r2SCAN+rVV10 gives InSn₂Se₃ in I4/mmm a density of states at the Fermi energy including spin-orbit interaction of 0.23 per eV per atom.
DFT-r2SCAN predicts that disodium tellurate (Na₂TeO₄) in Pbcn has an elastic stiffness C11 of 102 GPa, an elastic stiffness C12 of 46.1 GPa, an elastic stiffness C13 of 23.7 GPa, an elastic stiffness C22 of 117 GPa, an elastic stiffness C23 of 62.9 GPa and an elastic stiffness C33 of 194 GPa.